Calculated properties

At the r2SCAN level, an H atom (neighbours In at 1.82 Å (which has 3 O), In at 2.04 Å (4 O); nearest O at 2.64 and 2.67 Å; H at 2.29 Å) at an O vacancy holding two H (charge 0; as two H on metals; the missing O was bonded to 3 In; nearest metals In at 2.2 Å, In at 2.3 Å, In at 2.4 Å, In at 3.2 Å and In at 3.2 Å) in In2O3 in the amorphous phase (remark: such values missed their lab check, which had only other elements; a learned potential made the glass) shows a ²H quadrupole coupling constant C_Q of 0.066 MHz and a ηQ of 0.10.
According to r2SCAN+rVV10, an O vacancy close to an interface in the HfO2:Al/SiO2/Si(001) stack (0.8 Å into the amorphous SiO2 from interface 2, the first interface of SiO2 with HfO2, total charge 0, reaction: Si-Si + HF → Si-F + H-Si) (remark: one path at one site in one model; may include a change elsewhere in the stack; not checked against measurements) has an EIS relative to neutral site + HF(g) of -0.33 eV, a saddle-point energy relative to the neutral site and HF at infinite separation of 0.45 eV and a final-state energy relative to the isolated neutral site and gas-phase HF of -1.79 eV.
At the r2SCAN+rVV10 level, a gain peak (mostly the C-H stretch of CH3 bonded to N; the lower in wavenumber of 2 such) in the infrared difference spectrum (after less before, reacting groups only, field normal to the surface, 20 cm-1 line width) of the step SiMe2(NMe2)2 → SiMe2(NMe2)* + NMe2* on bare α-Al2O3(0001) (1.4 nm² cell) (remark: not checked against measurements; other bonds also changed, which the equation doesn't show; the product may have lower forms) shows an increase in infrared intensity per cell (equivalent single line of the same height) of 86 km/mol.
At the LC-ωPBE-D3(BJ)/SMD//B3LYP-D4 level, the reaction of HCl with AlCl2(NH2)(H2O) in water to give NH3 and AlCl3(H2O) (undissociated species, c = 1 mol/L, pure H2O as implicit solvent only) (remark: checked against only a few measurements) shows a ΔG_rxn at 25 °C of 10.8 kJ mol⁻¹.
At the rev-vdW-DF2 level, CH3CCH3* → CH3CCH2* + H* on Al/Cu-terminated θ-CuAl2(101) (remark: not checked against measurements) shows a reaction energy for separately adsorbed reactants and products of -0.11 eV.
At the rev-vdW-DF2//r2SCAN+rVV10 level, the etch step (*Ge)SiH2(OH) → *GeH + SiH(OH)(g) (SiH(OH) leaving) on H-terminated Ge(111) (one H per surface Ge atom) (simulation cell of 1.25 nm²) (remark: r2SCAN+rVV10 missed its lab check on barriers; the products lie above the transition state; the saddle covers only part of the step) shows an activation energy of 1.91 eV and an overall energy barrier (largest increase from any state to a subsequent one, including desorption) of 2.29 eV.
At the r2SCAN level, an N vacancy with added H and F near the interface of Al2O3 on GaN(0001) (distance from interface 1 1.5 Å, within GaN, (0001) Ga-face in contact with Al2O3) (remark: one site in one model; the defect moves or rebonds away from this site; includes a wider rearrangement of the stack; not checked against measurements) shows a binding energy (positive if bound) relative to free H and F atoms, charge +1 before and after of 6.16 eV and a binding energy (positive if bound) relative to a free H atom and a free F atom (Fermi level at the CBM of GaN) of 6.51 eV.
At the r2SCAN level, Mg on Ti's site next to Y on Ti's site in anatase TiO2 [I41/amd] (charge -1) (remark: such values missed their lab check) shows an initial-state ΔBE(O 1s) vs. defect-free crystal (single atom at r = 3.2 Å from defect center) of -0.23 eV, an initial-state ΔBE(O 1s) vs. defect-free crystal (single atom at r = 3.7 Å from defect center) of -0.20 eV, an initial-state ΔBE(O 1s) vs. defect-free crystal (single atom at r = 4.1 Å from defect center) of -0.22 eV and an initial-state ΔBE(O 1s) vs. defect-free crystal (single atom at r = 5.9 Å from defect center) of 0.30 eV.
At the r2SCAN level, Be_Al at an a-type edge threading dislocation in aluminum nitride AlN [P6_3mc] (Burgers vector 1/3⟨11-20⟩, line along [0001], glide plane (1-100), core structure: 4 ring, one defect per 10.0 Å of line) shows a nearest-neighbor distance of Be in bulk, q = -1 of 1.82 Å and a q_Löwdin(Be), bulk, defect charge -1 of 1.57 e.
According to r2SCAN on HSE06 geometries, a Mn-for-Hf substitution in ordered Hf0.5Zr0.5O2 [Pc] (polar orthorhombic phase, Hf and Zr in alternate (001) planes, charge -1, spin 2, about C1 symmetry, nucleus: Mn with 6 O at 1.93 to 2.44 Å, part of the defect and with the most spin) (remark: not checked against measurements; the sign means little, as η is near 1) has a nuclear quadrupole coupling constant of ⁵⁵Mn of -27.7 MHz.
At the RPBE//r2SCAN+rVV10 level, the reaction O-Co(C5H5)* + HCOOH → O-Co(O2CH)* + CpH (co-reactant's ligand exchange; following O-H* + CoCp2 → O-Co(C5H5)* + CpH; the grafted Co is bonded to one O and one OH of the surface) on α-cristobalite SiO2(101) with 4.9 single silanols per nm² (1.63 nm² cell) (remark: not checked against measurements; the reference surface isn't in its lowest form) shows an E_des (product) of -0.16 eV.
According to LDA, rutile TiO2 with 1 Ti replaced by Lu and 1 by Ta in a supercell of 16 formula units (minimum-energy configuration among those examined, no residual stress, sp. gr. Cm, rutile parent-cell axes (a ≤ b)) (remark: the same calculation in r2SCAN+rVV10 missed its lab check; the rutile cell can't hold a distortion that may lower it; functionals disagree on how polar it is; the cell is polar, so this may be a frozen ferroelectric's response; undoped rutile TiO2 comes out much too soft) has a polar soft-mode frequency ωSM along a of 42 cm-1, an ω_soft (E ∥ b) of 42 cm-1, a polar soft-mode frequency ωSM along c of 39 cm-1, a soft-mode fraction of the ionic dielectric constant along a of 0.24, a Δε_soft/ε_ion along b of 0.24 and a ratio of the soft-mode dielectric strength to the ionic permittivity along c of 0.84.
At the HSE06 level, interstitial hydrogen near the interface between HfO2 and Si(001) (0.8 Å into the amorphous HfO2 from interface 2, the lower (001) face of Si against HfO2, bonded to 1 O at charge +1, bonded to 2 Hf at charge -1) (remark: one site in one model; its rebonding leaves an atom further out short of a bond; its depth differs with its charge; this method missed its lab check) shows an effective electron correlation energy, U_eff, of the defect in charge state 0 of -2.47 eV.
At the LAK on r2SCAN geometries level, an O atom (neighbours Ga at 1.85 Å (which has 5 O), Ga at 1.85 Å (5 O), In at 2.07 Å (5 O); 3.45 Å from the defect) at interstitial H (charge -1; as H on metal; nearest metals In at 1.8 Å, Ga at 2.2 Å, Ga at 2.5 Å, Ga at 2.7 Å and In at 2.8 Å) in amorphous In-Ga-Zn-O (In:Ga:Zn = 1:4:1) (remark: such values missed their lab check; a learned potential made the glass; usually not the lowest form at this charge; includes a lasting rearrangement of the glass) shows a NQCC C_Q for ¹⁷O of 4.35 MHz and a ηQ of 0.63.
According to r2SCAN + T-matrix and Boltzmann transport, an As-for-Zn substitution in zinc-blende ZnTe ([defect] = 1×10²⁰ cm⁻³, q = +1, ignoring scattering from mobile carriers) (remark: this method missed its lab check on dopants that give free carriers) has a mean inverse phonon lifetime at 0.5 THz from the defect mass difference alone of 0.00053 ns⁻¹, a mean inverse phonon lifetime at 1 THz from the defect mass difference alone of 0.016 ns⁻¹, a mean inverse phonon lifetime at 1.5 THz from the defect mass difference alone of 0.29 ns⁻¹ and a mean inverse phonon lifetime at 2 THz from the defect mass difference alone of 0.48 ns⁻¹.
According to r2SCAN on r2SCAN+rVV10 geometries, the reaction Si-H + H2 → Si-H + H2 of one molecule with one Si-H bond in amorphous SiCN:H with a hydrogen content of 21 at.% (simulation cell Si46N32C26H28) (one representative site: d(Si–H) = 1.49 Å, attacked Si neighbors 1 H + 1 N + 2 C, leaving H neighbors 1 Si) (remark: barely checked against measurements; the glass is a bond-switching model; other bonds change too; this glass's gap and easiest reactions may be those of defects; probably about 0.2 eV too low, to judge by coupled cluster on molecules) has an ETS (vs. free gas + empty glass) of 2.64 eV and an ETS − E(lowest state of the molecule beside the bond) of 2.40 eV.